Simulation summary

tetragonal potassium hexabromotellurate by r²SCAN+rVV10 → splitting of the top two valence bands 0.00 eV
Na3VO3S (space group #161) by r²SCAN → splitting of the top two valence bands 0.00 eV
BiHfTaO6 (space group #163) by r²SCAN → splitting of the top two valence bands 1.18 eV
K2CuMgBr5 (space group #36) by r²SCAN+rVV10 → splitting of the top two valence bands 0.00 eV
Sr2ErPaBi4 (space group #10) by r²SCAN+rVV10 → splitting of the top two valence bands 0.01 eV
CaMg30ZnO32 (space group #123) by r²SCAN → splitting of the top two valence bands 0.03 eV
Ba(N3)Br (space group #11) by r²SCAN → splitting of the top two valence bands 0.00 eV
BiBO3 (space group Pna21) by r²SCAN → splitting of the top two valence bands 0.00 eV
HgGeWO6 (space group #149) by r²SCAN → splitting of the top two valence bands 0.49 eV
Sr6YAl(BO3)6 (space group #148) by r²SCAN → splitting of the top two valence bands 0.00 eV
elpasolite Cs2NaLaF6 (space group Fm-3m) by r²SCAN → splitting of the top two valence bands 0.00 eV
Cs3DyY2S6 (space group #12) by r²SCAN+rVV10 → splitting of the top two valence bands 0.00 eV
K3Na2InBr6 (space group #12) by r²SCAN+rVV10 → splitting of the top two valence bands 1.50 eV
SrCuSbTe3 (space group #11) by r²SCAN+rVV10 → splitting of the top two valence bands 0.30 eV
K3Lu(PO4)2 (potassium lutetium double phosphate) (space group #11) by r²SCAN → splitting of the top two valence bands 0.00 eV
Na2BiInSe4 (space group P2/m) by r²SCAN+rVV10 → splitting of the top two valence bands 0.52 eV